DFT results

According to r2SCAN+rVV10, SiMe4 adsorbed on Si0.5Ge0.5(100)-(2×1), with one H on each dimer atom (coverage 0.82 per nm², intact) (remark: one random arrangement of the alloy) has a Bader charge on the adsorbate (net, positive for electron loss) of -0.02 e and an E_vac(after adsorption) − E_vac(before adsorption) of -0.05 eV.

At the r2SCAN ΔSCF on r2SCAN+rVV10 geometries level, a surface Mo atom (bonded to 10 Mo, and to 2 C and Ru of the adsorbate; 0.1 Å below the adsorbate-free surface's top heavy atom) beside the adsorbed product of the step Ru(dmbd)(CO)3 → Ru(dmbd)(CO)2* + CO* (dmbd = 2,3-dimethylbutadiene) on bare Mo(110) (coverage 0.89 per nm²) (remark: its lab check passed, but had no case like this; the product may have lower forms) shows a Mo 3d5/2 core-level binding energy (CLBE, Fermi-level reference, aligned to one measured peak) of 227.45 eV, a XPS chemical shift of Mo 3d5/2 from the substrate component of -0.44 eV, a Mo 3d5/2 BE shift from the substrate line (initial-state part only) of -0.42 eV and a core-hole screening contribution to the Mo 3d5/2 BE shift relative to the substrate signal of -0.02 eV.

According to HISS, a Si dangling bond (backed by two C and one N) near the interface of nitrided SiO2 on 4H-SiC(11-20) (0.6 Å into the 4H-SiC from interface 2, total charge -1, reaction: Si-H + H in a bond of the channel → bare Si + H2) (remark: one path at one site in one model; the bonds that change differ from those named; the same calculation in HSE06 missed its lab check) has an energy of the initial state relative to the neutral dangling bond alone, H2 in the gas and an electron at the conduction edge of 4H-SiC of -1.01 eV, an energy of the transition state relative to the neutral dangling bond alone, H2 in the gas and an electron at the conduction edge of 4H-SiC of 0.72 eV and an energy of the final state relative to the neutral dangling bond alone, H2 in the gas and an electron at the conduction edge of 4H-SiC of 0.07 eV.

According to HSE06 on r2SCAN geometries, an O atom (bonded to 3 In and 1 Ga; 3.50 Å from the defect) at an O vacancy (charge +2; the missing O was bonded to 3 In; nearest metals In at 2.3 Å, In at 2.4 Å, In at 2.5 Å, In at 2.8 Å and Ga at 3.7 Å) in a-In-Ga-O (cation ratio In:Ga = 3:1) (remark: such values missed their lab check; a learned potential made the glass) has a NQCC C_Q for ¹⁷O of 0.68 MHz.

At the r2SCAN+rVV10 level, the reaction [C7H17NO2Si]H* + MoCl5 → [C7H17NO2Si]MoCl4* + HCl at a full inhibitor layer of (3-aminopropyl)triethoxysilane (bound by APTES + H* → SiC7H18NO2* + C2H6O; 1.4 per nm²), less one molecule per cell, on a-SiO2 (4.1 OH/nm²) (1.45 nm² cell) (remark: not checked against measurements; an unconfirmed saddle; one patch of a glass that a learned potential made; the slab has a lower form) shows a TS energy relative to separated reactants of 0.03 eV and a ΔE‡ (from the adsorbed state) of 1.50 eV.

According to r2SCAN+rVV10, originally adsorbate-free amorphous HfO2 following an uptake of 7.5 HCl per nm² (1.20 nm² cell) (remark: a rebuilt layer, which a real surface needn't reach; one patch of a glass that a learned potential made) has a pre-modification mean Bader charge of surface O that becomes bonded to 1 added H of -1.33 e, a mean QTAIM (Bader) atomic charge of surface O in the modified surface, 1 added H attached of -1.31 e, an average initial length of the O–Hf back bonds left unbroken by the modification, for surface O atoms that bond to 1 added H of 2.151 Å and an average length of the unbroken O–Hf back bonds after surface modification, for surface O atoms with 1 added H attached of 2.272 Å.

According to HSE06 on r2SCAN geometries, an In atom (bonded to 5 O; 3.94 Å from the defect) at interstitial H (charge -1; as a hydroxyl; nearest metals In at 2.6 Å, In at 2.7 Å, In at 2.7 Å, In at 3.2 Å and In at 3.2 Å) in glassy In2O3 (remark: such values missed their lab check, which had only other elements; a learned potential made the glass; it may ionize in a larger cell; metals trap two of the electrons, and in HSE06 such forms are almost never as stable as charge +1; includes a lasting rearrangement of the glass) has a ¹¹⁵In NQCC (C_Q) of 294 MHz.

According to HSE06 on r2SCAN geometries, a Ga atom (bonded to 4 O; 3.65 Å from the defect) at interstitial H (charge -1; as H on metal; nearest metals Ga at 1.6 Å, Zn at 1.8 Å, Ga at 2.9 Å, Ga at 3.2 Å and Zn at 3.2 Å) in a-Ga-Zn-O (cation ratio Ga:Zn = 2:1) (remark: such values missed their lab check; a learned potential made the glass; usually not the lowest form at this charge; includes a lasting rearrangement of the glass; the sign means little, as η is near 1) has a ⁷¹Ga C_Q of -16.1 MHz.

According to HSE06-D3(BJ)//r2SCAN+rVV10, the reaction O-H* + Zr(NMe2)4 → O-Zr(NMe2)3* + HNMe2 (Zr(NMe2)4 = tetrakis(dimethylamido)zirconium) on hydroxylated (-111) surface of monoclinic ZrO2, with 4.5 bridging OH groups per nm² (1.33 nm² cell) (remark: not checked against measurements) has a reaction energy before product desorption, relative to the separated reactants of -3.59 eV, a reaction energy from the separated reactants to the separated products of -3.59 eV and a byproduct desorption energy, E_des of 0.00 eV.

According to a collision-limit estimate on CCSD(T)//PBE0-D3(BJ) with Lindemann falloff, the gas-phase reaction Al(CH2CHCH2)(N(CH3)2)2 → Al(CH2CHCH2)(N(CH3)2) + N(CH3)2 (remark: not checked against measurements) has a decadic logarithm of the maximum rate coefficient in s⁻¹ at 300 °C in 100 Pa of N2 of -16.5.

At the DFT (r2SCAN) level, interstitial O in diamond cubic Si [Fd-3m] (charge 0, C2 symmetry, local vibrational mode: the highest of 2, an asymmetric Si-O-Si stretch) shows a kinetic energy distribution (KED) fraction for the O atom in the defect of 0.81, a fraction of the mode's kinetic energy on a Si atom 1.61 Å from the defect's O atom (larger fraction of 2 such atoms) of 0.10, a mode KE fraction on one Si at 1.61 Å from defect O (lower of 2 values) of 0.10 and a tilt of the defect O atom's oscillation direction away from ⟨111⟩ of 0 degrees.

According to r2SCAN+rVV10, SiCl4 adsorbed on hydroxylated MgO(111), with 13.1 bridging OH per nm² (coverage 1.09 per nm², intact) (remark: a bond of the surface opens) has a length of the shortest adsorbate-to-surface Si-O bond of 1.68 Å, a shortest hydrogen bond donated by surface O-H groups, H···Cl distance of 2.26 Å and a maximum change in Si–Cl bond length upon adsorption of 0.269 Å.

According to DFT (r2SCAN), an O atom (bonded to 1 Ga and 3 Zn; 3.40 Å from the defect) at interstitial H (charge +1; as a hydroxyl; nearest metals Zn at 2.3 Å, Zn at 2.4 Å, Zn at 2.5 Å, Zn at 2.7 Å and Zn at 3.0 Å) in a-Ga-Zn-O (cation ratio Ga:Zn = 1:5) (remark: not checked against measurements; a learned potential made the glass; without the cell's charged background, about 0.2 eV higher per unit of positive charge; with the core hole its sign may differ) has an O 1s XPS binding energy shift (initial-state approximation) referenced to the mean of all O sites in the defect-free film of 0.60 eV and an O 1s binding energy shift in the initial-state approximation, relative to the same atom without the defect of 0.06 eV.

According to r2SCAN+rVV10, one Cl2 molecule in amorphous SiC:H with a hydrogen content of 42 at.% (simulation cell Si40C44H60) (remark: not checked against measurements; the glass is a bond-switching model; for the intact gas, which may also react with the glass) has an E_sol (most stable site, vs. free gas, < 0 if bound, median of 3 cells) of -0.26 eV and a solution energy E_sol including ZPE at the lowest-energy site (vs. the free gas, negative = bound, median of 3 cells) of -0.23 eV.

According to scalar-relativistic LDA, a neutral Sn atom interacting with a neutral Ba atom in vacuum (lowest electronic state found, head-on collision, by centre-of-mass energy) (remark: not checked against measurements) has a minimum approach distance at an energy of 1 eV of 2.252 Å, a minimum approach distance at an energy of 3 eV of 2.114 Å, a minimum approach distance at an energy of 10 eV of 1.881 Å, a minimum approach distance at an energy of 30 eV of 1.611 Å, a minimum approach distance at an energy of 100 eV of 1.284 Å and a minimum approach distance at an energy of 300 eV of 1.007 Å.

According to hybrid DFT (HSE06), an arsenic dopant on an oxygen site in monoclinic gallium oxide (charge +2, spin 1/2, on the O site with 3 Ga at a mean 1.91 Å, about C1 symmetry, nucleus: Ga with 4 O at 1.82 to 1.89 Å, 3.06 Å from the atom with the most spin) (remark: this charge is never the stable one) has a nuclear quadrupole coupling constant (NQCC) of gallium-69 of 15.1 MHz, a nuclear quadrupole coupling asymmetry η of 0.32, a spin-up minus spin-down electron count in the atom's Voronoi cell of 0.004 electrons, an integrated s spin density inside the atomic PAW sphere of -0.001 electrons and a spin-up minus spin-down p occupation in the atom's PAW sphere of -0.002 electrons.